Computed values

At the HSE06 on r²SCAN+rVV10 geometries level, a (110) superlattice of rock-salt MgO and ZnO (1 and 1 cation planes in turn, stress-free) (remark: not checked against measurements) shows an energy ΔE relative to a phase-separated mixture of 0.5 MgO (B1) and 0.5 ZnO (B4) of 125.4 meV per formula unit.